Simulation summary

Compound  Symmetry  Case  Theory  Remark  True shear stress τ at γ = 21% [GPa]  True shear stress τ at γ = 24.5% [GPa]  True shear stress τ at γ = 28% [GPa]  True shear stress τ at γ = 31.5% [GPa]
tantalum trialuminide (TaAl3)  I4/mmm, no. 139  D0₂₂ type, (001)[010] shear under 2 GPa hydrostatic tension held fixed, remaining stresses relaxed, stress and strain referred to the hydrostatically stretched state  RPBE  past the first instability in r2SCAN  13.8  14.5  14.9  14.9